First-principles data

HSE06-D3(BJ)//r²SCAN+rVV10 run on a-WO₃ with 4.1 OH/nm² (W native oxide model), reaction Hf(NEtMe)4 → Hf(NEtMe)3* + NEtMe* (Hf(NEtMe)4 = tetrakis(ethylmethylamido)hafnium), 1.46 nm² supercell (remark: r2SCAN+rVV10 missed its lab check on barriers; from a constrained structure, not a true saddle; one patch of a glass that a learned potential made) finished: ETS − EIS, with the adsorbed state as initial state (IS) = 0.24 eV, ETS relative to the separated reactants = -1.58 eV
r²SCAN+rVV10 run on a-HfO₂ slab with 6.7 surface OH per nm², reaction Si(nBu)(OH)3 → Si(nBu)(OH)2* + OH* (Si(nBu)(OH)3 = butyltrihydroxysilane), 1.19 nm² supercell (remark: this method missed its lab check on barriers; one patch of a glass that a learned potential made; other bonds change too) finished: ETS − EIS, with the adsorbed state as initial state (IS) = 0.79 eV, ETS relative to the separated reactants = -1.18 eV
HSE06-D3(BJ)//r²SCAN+rVV10 run on amorphous SiO2 with 4.1 OH per nm², carrying the product of O-H* + RuCp2 → O-Ru(C5H5)* + CpH, reaction Ru(C5H5)* + H2 → RuH(C5H5)* + H* (with that H on an atom that held the fragment), 1.45 nm² supercell (remark: not checked against measurements; one patch of a glass that a learned potential made; the precursor's own reaction is doubtful; the slab has a lower form) finished: ETS − EIS, with the adsorbed state as initial state (IS) = 0.86 eV, ETS relative to the separated reactants = 0.48 eV, final-state energy with products adsorbed, relative to reactants at infinite separation = 0.35 eV
HSE06-D3(BJ)//r²SCAN+rVV10 run on otherwise hydrogen-covered germanium (001)-(2×1) surface, reaction SiH3CH3(g) → SiH2CH3* + H* (dissociative adsorption) at the two atoms of one dimer (bare Ge and bare Ge), 2.56 nm² surface cell (remark: r2SCAN+rVV10 missed its lab check on barriers) finished: surface reaction barrier from the adsorbed reactant, E_act = 0.71 eV, ETS relative to separated reactants = 0.10 eV, activation energy for the back reaction = 1.96 eV, overall kinetic barrier (largest cumulative energy climb between any state and a later one) = 0.71 eV
r²SCAN on r²SCAN+rVV10 geometries run on MgSiO₃ in the amorphous state, reaction Si-O + HF → Si-F + H-O of one molecule with one Si-O bond, at the bond with the lowest TS energy found (remark: barely checked against measurements; a learned potential made the glass; probably about 0.2 eV too low, to judge by coupled cluster on molecules; the search is unsure in glasses with a metal; the molecule may have easier ways to react; the attacked bond doesn't fully break; includes the molecule's move from another atom, where it may react more easily) finished: reaction barrier measured from the molecule's most stable state beside the bond = 0.79 eV
r²SCAN+rVV10 run on Si(111):H (1 H per top Si), etch step (*Si)Si(OH)3 + HCl(g) → *SiH + SiCl(OH)3(g) (HCl breaking the last Si-Si back bond), 1.15 nm² surface cell (remark: this method missed its lab check on barriers) finished: E(TS) − E(adsorbed reactants) = 1.25 eV, TS energy relative to isolated reactants = 0.84 eV, ΔE‡_rev (adsorbed products → TS) = 1.90 eV
rev-vdW-DF2//r²SCAN+rVV10 run on clean Ru(0001) surface, reaction butanal → C4H7O* + H* (by C-H scission), 1.01 nm² supercell (remark: r2SCAN+rVV10 missed its lab check on barriers) finished: ETS − EIS, with the adsorbed state as initial state (IS) = 0.15 eV, ETS relative to the separated reactants = -1.21 eV
HSE06-D3(BJ)//r²SCAN+rVV10 with a CCSD(T) cluster correction run on amorphous Si₃N₄ with NH₂ and NH surface densities of 4.3 and 4.3 nm⁻², etch step (*N)3Si(NH2) + HF(g) → (*N)3SiF + NH3(g) (HF replacing NH2), reaction site: Si, initial bonds to N: 1.72, 1.75, 1.77 and 1.77 Å, bond broken: 1.72 Å, cell area: 1.16 nm² (remark: r2SCAN+rVV10 missed its lab check on barriers; its edge-sharing tetrahedra may be unusually reactive; one patch of a glass that a learned potential made; one site of one small amorphous model; the surface is metastable, as it has a lower form) finished: E(TS) − E(adsorbed reactants) = 1.11 eV, TS energy relative to isolated reactants = 0.27 eV, ΔE‡_rev (adsorbed products → TS) = 1.65 eV
r²SCAN+rVV10 run on a-TiO₂ slab with 4.1 surface OH per nm², reaction Hf(NMe2)4 → Hf(NMe2)3* + NMe2* (Hf(NMe2)4 = tetrakis(dimethylamido)hafnium), 1.46 nm² supercell (remark: this method missed its lab check on barriers; one patch of a glass that a learned potential made) finished: ETS − EIS, with the adsorbed state as initial state (IS) = 1.07 eV, ETS relative to the separated reactants = -1.44 eV
RPBE//r²SCAN+rVV10 run on 2×1-reconstructed clean Si(001), reaction In (second layer) + Si (top layer) → In (top layer) + Si (second layer) (direct exchange between the top two layers; the two bonded atoms swap places directly, with no adatom or vacancy to help), 2.36 nm² surface cell (remark: not checked against measurements; the surface rearranged as it relaxed) finished: activation energy Ea = 0.71 eV, activation energy for the back reaction = 1.37 eV
RPBE//r²SCAN+rVV10 run on Cl-terminated Si₀.₅Ge₀.₅(100)-(2×1) surface with one Cl per dimer atom, etch step (*Ge)(*GeCl)(*Si)SiCl + HCl(g) → (*Ge)(*Si)SiCl2 + *GeHCl (HCl breaking the Si-Ge dimer bond), 1.22 nm² surface cell (remark: r2SCAN+rVV10 missed its lab check on barriers; one random arrangement of the alloy) finished: forward activation barrier starting from the adsorbed reactant = 2.18 eV, transition state energy with respect to the separated reactants = 2.23 eV, energy barrier for the back reaction = 1.43 eV, overall barrier height, max(Ej − Ei) for state j after state i = 2.23 eV
RPBE//r²SCAN+rVV10 run on otherwise H-covered 4H-SiC(000-1) with bilayer steps, reaction H(g) + Cl* → HCl(g) (abstraction by a radical) at a surface Si atom at a step's edge, a neighbouring Si bears H, 2.62 nm² cell (remark: r2SCAN+rVV10 missed its lab check on barriers) finished: surface reaction barrier from the adsorbed reactant, E_act = 0.22 eV, ETS relative to separated reactants = 0.30 eV, ΔE‡_rev (adsorbed products) = 0.47 eV, energetic span δE, max(Ej − Ei) with state j after state i, desorption included = 0.30 eV
r²SCAN+rVV10 run on bare TiN(100), reaction [C2H3O2]* + MoOF4 → F* + [C2H3O2]MoOF3* at a full inhibitor layer of acetic acid (bound by AcOH → C2H3O2* + ½ H2; 5.6 per nm²), 1.78 nm² cell (remark: not checked against measurements; its electronic state is in doubt; the adsorbed precursor is ionized, so this holds only at about one per cell) finished: ETS − EIS, with the adsorbed state as initial state (IS) = 0.63 eV
rev-vdW-DF2//r²SCAN+rVV10 run on Ag(111) clean surface, reaction SiMe3(NMe2) → SiMe3* + NMe2* (dissociative adsorption), 1.15 nm² surface cell (remark: r2SCAN+rVV10 missed its lab check on barriers) finished: surface reaction barrier from the adsorbed reactant, E_act = 2.26 eV, ETS relative to separated reactants = 1.63 eV, activation energy for the back reaction = 0.78 eV, overall kinetic barrier (largest cumulative energy climb between any state and a later one) = 2.26 eV
r²SCAN on r²SCAN+rVV10 geometries run on amorphous SiBCN with 8 at.% H (Si₂₈B₂₄N₅₄C₈H₁₀ model), reaction Si-C + H2O → Si-OH + H-C of one molecule with one Si-C bond, at the bond with the lowest TS energy found (remark: barely checked against measurements; the glass is a bond-switching model; this glass's gap and easiest reactions may be those of defects; probably about 0.2 eV too low, to judge by coupled cluster on molecules; the molecule may have easier ways to react; a higher saddle may lie on the way) finished: reaction barrier measured from the molecule's most stable state beside the bond = 0.34 eV
rev-vdW-DF2//r²SCAN+rVV10 run on Re(0001) with 1.0×10¹⁴ Cl/cm² on its terrace, etch step *ReCl + *Cl → ReCl2(g) (the Re is an adatom, and takes Cl from the terrace), 1.05 nm² surface cell (remark: not checked against measurements; a higher saddle may lie on the way) finished: energy barrier = 0.83 eV, barrier for the reverse step, starting from the adsorbed products = 0.64 eV
PBE0-D3(BJ) on r²SCAN+rVV10 geometries run on amorphous SiOCN with 11 at.% H (Si₄₀O₄₀N₁₈C₁₀H₁₄ model), reaction Si-N + NH3 → Si-NH2 + H-N of one molecule with one Si-N bond, at the bond with the lowest TS energy found (remark: barely checked against measurements; the glass is a bond-switching model; probably about 0.2 eV too low, to judge by coupled cluster on molecules; includes the molecule's move from another atom, where it may react more easily) finished: reaction barrier measured from the molecule's most stable state beside the bond = 0.73 eV
r²SCAN+rVV10 run on W(110) clean surface, reaction Ti(NMe2)4 → Ti(NMe2)3* + NMe2* (dissociative adsorption), 1.13 nm² surface cell (remark: this method missed its lab check on barriers) finished: surface reaction barrier from the adsorbed reactant, E_act = 0.54 eV, ETS relative to separated reactants = -3.30 eV, activation energy for the back reaction = 0.22 eV
ωB97M-V//r²SCAN+rVV10 run on a-Al₂O₃ slab with 7.2 surface OH per nm², reaction SiMe3Cl → SiMe3* + Cl* (SiMe3Cl = chlorotrimethylsilane), 1.11 nm² supercell (remark: r2SCAN+rVV10 missed its lab check on barriers; one patch of a glass that a learned potential made; the slab has a lower form) finished: ETS − EIS, with the adsorbed state as initial state (IS) = 1.10 eV, ETS relative to the separated reactants = 0.35 eV
RPBE//r²SCAN+rVV10 run on Cl-terminated Si₀.₇₅Ge₀.₂₅(001)-(2×1), pseudomorphically strained to Si (−1.0%), reaction H(g) + Cl* → HCl(g) (abstraction by a radical) at a surface Si atom, 2.36 nm² surface cell (remark: r2SCAN+rVV10 missed its lab check on barriers; one random arrangement of the alloy) finished: surface reaction barrier from the adsorbed reactant, E_act = 0.17 eV, ETS relative to separated reactants = 0.26 eV, ΔE‡_rev (adsorbed products) = 0.97 eV, energetic span δE, max(Ej − Ei) with state j after state i, desorption included = 0.26 eV
optB88-vdW//r²SCAN+rVV10 run on hydroxylated monoclinic ZrO2(-111), with 4.5 bridging OH per nm², carrying the product of O-H* + RuO4 → O-RuO3(OH)*, reaction RuO3(OH)* + H2 → RuHO3* + H2O, 1.33 nm² supercell (remark: not checked against measurements) finished: ETS − EIS, with the adsorbed state as initial state (IS) = 1.09 eV, ETS relative to the separated reactants = 0.99 eV, final-state energy with products adsorbed, relative to reactants at infinite separation = 0.17 eV, ΔEr for non-interacting reactants going to non-interacting products = 1.01 eV, net reaction energy with reactants and products at infinite separation and the surface annealed = 0.45 eV, desorption energy E_des of the gas-phase product = 0.84 eV
r²SCAN+rVV10 run on clean Cu(111) surface, reaction [CH2O3S]H* + RuO4 → [CH2O3S]ORuO2(OH)* at a full inhibitor layer of methanesulfonic acid (bound by MeSO3H → CH3SO3* + ½ H2; 5.4 per nm²), 1.48 nm² supercell (remark: not checked against measurements; an unconfirmed saddle; the adsorbed precursor is ionized, so this holds only at about one per cell; the reference layer relaxed to a lower form) finished: ETS − EIS, with the adsorbed state as initial state (IS) = 1.50 eV